Ti2CoRuSi2 in R3m by SevenNet-0 (machine-learned potential) (remark: doubtful: it relaxed to a cell whose proportions differ from the given one's by over 8%) => bulk modulus K 173 GPa
C$_{3}$BrN in P2$_{1}$/m, under 2 GPa by PBEsol+D3 (remark: doubtful) => directionally averaged hole effective mass (harmonic mean) 0.972 mₑ
Mg2ZnS2Se in I4mm by HSE06 => calculated E$_{gap}$ 2.1 eV
AlV$_{2}$ in Fmmm by PBEsol => density ρ 5.237 g/cm3, mean NN distance 2.550 Å, lattice constant a 3.122 Å, b 4.172 Å, lattice parameter c 12.55 Å, min. NN distance for V 2.523 Å